Computed values

At the rev-vdW-DF2//r2SCAN+rVV10 level, the reaction Sb (adatom) + As (top layer) → Sb (top layer) + As (adatom) (an adatom's exchange into the top layer) on clean (110) face of InAs (1.57 nm² cell) (remark: not checked against measurements; a lower path may exist) shows an activation barrier of 0.83 eV and a reverse barrier of 0.47 eV.
According to HSE06, a C_i center in diamond cubic Si in Fd-3m, cubic (charge +1, spin 1/2, about C2v symmetry, nucleus: Si with 4 Si at 2.35 to 2.36 Å, 7.02 Å from the atom with the most spin, mean of 4 alike) (remark: the isotropic part lacks core polarization) has an isotropic ²⁹Si hyperfine coupling a of -3.50 MHz and an axial ²⁹Si hyperfine coupling b (A∥ = a + 2b) of -0.64 MHz.
At the r2SCAN + a Boltzmann size-effect model level, face-centered cubic Au ((110) top surface, current along [1-10], single crystal with fully diffuse surfaces) (remark: not checked against measurements) shows a square-wire resistivity at 295 K (5 nm wide) of 14.9 μΩ cm, a square-wire resistivity at 295 K (10 nm wide) of 9.33 μΩ cm and a square-wire resistivity at 295 K (20 nm wide) of 6.29 μΩ cm.
At the B3LYP-D4/C-PCM with no outer waters level, aqueous [CrCl2(H2O)4]⁺ (octahedral, quartet) shows a highest harmonic wavenumber of 3785 cm-1.